DFT results

PBEsol run on monoclinic RhCuSe4 (P2/m) (remark: without LO-TO splitting) finished: highest phonon wavenumber at q = 0 (without LO–TO splitting) = 272 cm^-1
rVV10 run on rhombohedral CrMn3Te8 (R-3m) (remark: without LO-TO splitting) finished: highest phonon wavenumber at q = 0 (without LO–TO splitting) = 223 cm^-1
PET-OMAD-S+D3(BJ) (machine-learned potential) run on tetragonal Hg5S2Te3 (I-4m2) (remark: without LO-TO splitting) finished: highest phonon wavenumber at q = 0 (without LO–TO splitting) = 232 cm^-1
MACE-MPA-0 (machine-learned potential) run on orthorhombic CrIr5 (Cmmm) (remark: without LO-TO splitting) finished: highest phonon wavenumber at q = 0 (without LO–TO splitting) = 219 cm^-1
SevenNet-l3i5 (machine-learned potential) run on orthorhombic TaMoSi (Pnma) (remark: without LO-TO splitting) finished: highest phonon wavenumber at q = 0 (without LO–TO splitting) = 422 cm^-1
EAM (force field) run on rhombohedral FeCo2Ni4 (R3m) (remark: without LO-TO splitting) finished: highest phonon wavenumber at q = 0 (without LO–TO splitting) = 309 cm^-1
PBEsol run on tetragonal Pd7CuP2 (I4/mmm) (remark: without LO-TO splitting) finished: highest phonon wavenumber at q = 0 (without LO–TO splitting) = 350 cm^-1
PBEsol run on monoclinic Ti2WCu4Al (P21/m) (remark: without LO-TO splitting) finished: highest phonon wavenumber at q = 0 (without LO–TO splitting) = 333 cm^-1
PET-OMat-S (machine-learned potential) run on rhombohedral InAu2SbBi2 (R3m) (remark: without LO-TO splitting) finished: highest phonon wavenumber at q = 0 (without LO–TO splitting) = 116 cm^-1
PET-OMat-S (machine-learned potential) run on monoclinic Y3Sc2AlN6 (C2/m) (remark: without LO-TO splitting) finished: highest phonon wavenumber at q = 0 (without LO–TO splitting) = 593 cm^-1
PET-OMat-S (machine-learned potential) run on Ti5TaRu6 (Immm) (remark: without LO-TO splitting) finished: highest phonon wavenumber at q = 0 (without LO–TO splitting) = 304 cm^-1
PET-OMAD-S+D3(BJ) (machine-learned potential) run on InSnTe (R-3m) (remark: without LO-TO splitting) finished: highest phonon wavenumber at q = 0 (without LO–TO splitting) = 204 cm^-1
PBEsol run on CaAg2GaS4 (I-42m) (remark: without LO-TO splitting) finished: highest phonon wavenumber at q = 0 (without LO–TO splitting) = 346 cm^-1
PBEsol run on orthorhombic Zr2Ti3N5 (Immm) (remark: without LO-TO splitting) finished: highest phonon wavenumber at q = 0 (without LO–TO splitting) = 598 cm^-1
rVV10 run on monoclinic InSbS3 (C2/m) (remark: without LO-TO splitting) finished: highest phonon wavenumber at q = 0 (without LO–TO splitting) = 296 cm^-1
MACE-MPA-0 (machine-learned potential) run on BaMg3Ga2 (C2/m) (remark: without LO-TO splitting) finished: highest phonon wavenumber at q = 0 (without LO–TO splitting) = 249 cm^-1